First-principles data

r2SCAN+rVV10 gives polar orthorhombic (Pca21) Hf0.5Zr0.5O2 with Be on 3.12% of the cation sites and compensating vacancies on 1.56% of the O sites ((001) layer biaxially strained by +2%, one Zr16Hf15BeO63 quasirandom cell, no configurational averaging) an effective coordination number of beryllium of 3.0, an average bond length of Be of 1.570 angstrom, an effective coordination number of hafnium of 6.5, an average bond length of Hf of 2.138 angstrom, an effective coordination number of zirconium of 6.5 and an average bond length of Zr of 2.152 angstrom.

r2SCAN+rVV10 predicts that monoclinic (P21/c) HfO2 with Be on 3.12% of the cation sites and compensating vacancies on 1.56% of the O sites (stress-free, one quasi-random Hf31BeO63 cell) has an effective coordination number of beryllium of 3.0, an average bond length of Be of 1.574 angstrom, an effective coordination number of hafnium of 6.6, an average bond length of Hf of 2.122 angstrom, an effective coordination number of oxygen of 3.3 and an average bond length of O of 2.095 angstrom.

r2SCAN+rVV10 gives polar orthorhombic (Pca21) HfO2 with Be on 3.12% of the cation sites and compensating vacancies on 1.56% of the O sites ((001) film at +2% biaxial strain, one quasi-random Hf31BeO63 cell) an effective coordination number of beryllium of 3.0, an average bond length of Be of 1.567 angstrom, an effective coordination number of hafnium of 6.5, an average bond length of Hf of 2.137 angstrom, an effective coordination number of oxygen of 3.2 and an average bond length of O of 2.111 angstrom.